Simulation summary

MACE-MPA-0 (machine-learned potential) run on Y2Sc3N5 (I4/mmm, No. 139) finished: bulk modulus B_0 = 181 GPa
GGA-PBEsol run on Al2AgCo (P4/mmm, No. 123) finished: bulk modulus B_0 = 137 GPa
PET-OMat-S+D3(BJ) (machine-learned potential) run on MoSeTe (R3m, No. 160) finished: bulk modulus B_0 = 58 GPa
SevenNet-l3i5 (machine-learned potential) run on HgMgF4 (Cmmm, No. 65) finished: bulk modulus B_0 = 74 GPa